Computed values

formula, case, method, remark, "monolayer height, measured from the uncoated surface's highest atom to the molecules' highest atom with H omitted [angstrom]"
"bare tetragonal SrTiO3(001), TiO2-ended", "ordered monolayer of the carboxylic acid C7H6O2 (R-COOH → RCOO* + H*, R = phenyl, H* on a surface anion), packing density 3.3 molecules/nm², 1 per supercell", rev-vdW-DF2, this kind of calculation missed its lab check, 5.7